DFT results

Fr2RbFeF6 in Fm-3m by r2SCAN+U → other spins edge below the valence band top 0.98 eV, other spins edge above the conduction band bottom 2.11 eV